DFT results

We ran r2SCAN on a Zn atom (bonded to 3 O; to 4 O without the defect; 2.39 Å from the defect) at an O vacancy (charge +2; the missing O was bonded to 1 Ga and 3 Zn; nearest metals Zn at 2.3 Å, Zn at 2.4 Å, Zn at 2.6 Å, Ga at 3.0 Å and Zn at 3.4 Å) in amorphous indium gallium zinc oxide with an atomic ratio of In:Ga:Zn = 2:1:3 (remark: not checked against measurements; a learned potential made the glass; without the cell's charged background, about 0.2 eV higher per unit of positive charge; with the core hole its sign may differ) and found that its initial-state ΔBE(Zn 1s) vs. the Zn mean in the defect-free film is 0.65 eV and its initial-state contribution to the Zn 1s binding energy shift, referenced to the same atom with no defect present is 0.99 eV.

When one impact of a neutral 35 eV Ar atom on GaN(0001) with θ(Cl) = 3/4 ML, 1 ML being one per top Ga (incident at 0° to the surface normal, trajectory 1.42 Å from Cl (height 1.8 Å above the top) and 0.16 Å from Ga (depth 0.1 Å below the top), 0 K slab) is calculated with r²SCAN molecular dynamics (remark: not checked against measurements; one trajectory, not a mean), the final polar angle of the scattered Ar atom relative to the surface normal is 23 °, the lab-frame scattering angle of reflected Ar w.r.t. its incident direction is 157 ° and the exit angle of the Cl ejected from the front (from the normal) is 44 degrees.

We ran r²SCAN+rVV10 + harmonic transition-state theory on rescaled r²SCAN geometries and vibrations on interstitial S diffusion in Ta (No. 136) (in the (001) plane, where transport is slowest) (remark: not checked against measurements) and found that its log10 of the diffusion coefficient in m²/s at 100 °C is -21.8, its log10 of the diffusion coefficient in m²/s at 400 °C is -14.6, its log10 of the diffusion coefficient in m²/s at 800 °C is -11.4, its Arrhenius activation energy E_a of diffusion at 400 °C is 1.18 eV and its common logarithm of the diffusion frequency factor D₀ in m²/s at 400 °C is -5.8.

When a Zn atom (bonded to 4 O; 3.42 Å from the defect) at interstitial H (charge +1; as a hydroxyl; nearest metals Zn at 2.4 Å, Zn at 2.4 Å, Zn at 2.5 Å, In at 2.7 Å and Zn at 2.8 Å) in amorphous indium gallium zinc oxide with an atomic ratio of In:Ga:Zn = 1:1:2 is calculated with LAK on r²SCAN geometries (remark: such values missed their lab check; a learned potential made the glass; includes a lasting rearrangement of the glass), the ⁶⁷Zn NMR quadrupolar coupling parameter C_Q is -15.9 MHz.

When the deposition of solid Pt from one PtF6(g) and 3 H2O(g), releasing 3/2 O2(g) and 6 HF(g) is calculated with ωB97M-V with measured sublimation enthalpies (remark: this method missed its lab check), the change in enthalpy on reaction, ΔH, at 298 K is -3.84 eV.

We ran rev-vdW-DF2//r²SCAN+rVV10 on the ligand transfer O* + BF3 → O-BF2* + F*, which hands F to a top Zn atom (originally bonded to 3 O) on bare wurtzite ZnO(10-10) (1.34 nm² cell) (remark: not checked against measurements; a higher saddle may lie on the way; the saddle covers only part of the step) and found that its activation energy of the reverse reaction is 0.12 eV.

We ran ωB97X-D3(BJ) on the gas-phase protolysis PtH2(CH3)Cp + H2 → PtH3Cp + CH4 and found that its 298 K reaction entropy at 1 bar is 34.2 J/(mol K) and its ZPE contribution to the enthalpy of reaction is 13.8 kJ mol⁻¹.

We ran r2SCAN on polar orthorhombic (Pca21) Hf0.5Zr0.5O2 with Ge on 3.12% of the cation sites and Ce on 3.12% of the cation sites (stress-free, one quasi-random Hf15Zr15GeCeO64 cell, uniform polarization reversal with the polar and spacer layers swapping roles) (remark: not checked against measurements) and found that its total energy change on polarization reversal with the dopant configuration frozen is 1.6 meV per formula unit and its half the switched polarization along c is 46.5 μC/cm2.

We ran r²SCAN+rVV10 on an isolated slab with 6 metal-atom layers built from bulk antipolar Pbca Hf0.5Zr0.5O2 in the (010) orientation (bare slab biaxially strained by -3%, Hf and Zr on alternating cation planes, indices based on a 10.0 × 5.2 × 5.1 Å unit cell) (remark: not checked against measurements) and found that its transverse surface stress (90° to the 4.91 Å cell axis, tensile > 0) is 0.68 N/m and its magnitude of the surface shear stress along the 4.91 Å cell edge is 2.38 N/m.

When an H atom (neighbours Ga at 1.61 Å (which has 3 O), In at 2.00 Å (5 O); nearest O at 2.59 and 2.68 Å) at an O vacancy holding one H (charge +1; as H on metal; the missing O was bonded to 1 In and 2 Ga; nearest metals Ga at 1.9 Å, In at 2.1 Å, Ga at 2.4 Å, Zn at 2.8 Å and In at 3.6 Å) in amorphous indium gallium zinc oxide with an atomic ratio of In:Ga:Zn = 1:2:1 is calculated with HSE06 on r²SCAN geometries (remark: such values missed their lab check, which had only other elements; a learned potential made the glass), the C_Q (e²qQ/h) of ²H is 0.076 MHz and the EFG asymmetry parameter η is 0.33.

We ran r²SCAN with semicore states on an O atom (bonded to 4 In at 2.12 to 2.34 Å) in amorphous In-Zn mixed oxide with a molar In-to-Zn ratio of 1:2 (defect-free quenched configuration #4) (remark: such values missed their lab check; a learned potential made the glass) and found that its ¹⁷O quadrupolar coupling constant C_Q is 2.54 MHz.

When Co on the Zn site (Co(Zn)) in MgO2Zn (No. 26) (ordered alloy) is calculated with HSE06, the d_NN(Co–O) at q = +1 is 1.86 Å, the magnitude of the Co displacement from its lattice site for defect charge +1 is 0.03 Å, the d_NN(Co–O) at q = 0 is 1.98 Å and the magnitude of the Co displacement from its lattice site for defect charge 0 is 0.01 Å.

We ran RPBE on rescaled rev-vdW-DF2 geometries on Ir in place of one Al atom in the top plane of the Al/Ir-terminated IrAl(110) surface (remark: the same calculation in rev-vdW-DF2 missed its lab check on pure metals) and found that its reaction energy ΔE for host + Ir(s) → Ir-substituted host + Al(s) is 2.80 eV and its E_seg (vs. equivalent site 4.4 Å deep, negative when this site is preferred) is -1.09 eV.

When an interstitial vanadium atom in zincblende GeSi (an ordered alloy, charge 0, spin 1/2, about C3v symmetry, nucleus: Si with 4 Ge at 2.39 to 2.40 Å, 4.6 Å from the atom with the most spin, mean of 6 alike) is calculated with HSE06 (remark: the ground state is unsure; the isotropic part lacks core polarization), the isotropic ²⁹Si hyperfine parameter A_iso is 14.6 MHz and the ²⁹Si anisotropic hyperfine parameter b (with A∥ = a + 2b) is 0.35 MHz.

When the N-terminated rock-salt TaN(111) / Si-terminated fluorite CoSi2(111) junction (layers listed bottom to top, 13:9 commensurate supercell, up to 0.3% strain, close-packed directions misaligned by 14° between successive crystals) is calculated with PBEsol (remark: the same calculation in r2SCAN missed its lab check; an idealized interface; a layer is distorted or partly rebuilt; this functional has a lower form; counted to the lower form of the bare face), the work of adhesion per unit area for CoSi2 atop TaN is 0.92 J m⁻².

When Al(C2H5)2F adsorbed on the (10-11) facet of Ni2Al3 with Al as the terminating layer is calculated with rev-vdW-DF2, the shortest Al(adsorbate)–Al(surface) bond length is 2.65 Å, the nearest-neighbour F_ads–Al_surf distance is 1.83 Å, the internal Al-C bond length of the adsorbate is 1.99 Å, the longest C-C bond length in the adsorbate is 1.54 Å and the internal Al-F bond length of the adsorbate is 1.90 Å.